DFT results

Within TM, LiTiPtGa (space group F-43m) is found to have a median energy of the optical transitions of 2.544 eV.
BaSrTe<sub>2</sub>O<sub>8</sub> (space group P-3m1) was studied in PBEsol, where its volume equals 20 Å³/atom.
Within LDA, Al<sub>3</sub>PtAu<sub>2</sub> (space group P4/mmm) is found to have a formation energy of -0.5 eV/atom.
W<sub>2</sub>Zr<sub>2</sub>S<sub>5</sub>Se<sub>3</sub> (space group P3m1) was studied in rev-vdW-DF2, where its density of states within about 0.4 eV of the Fermi level equals 0.354 states/eV per atom.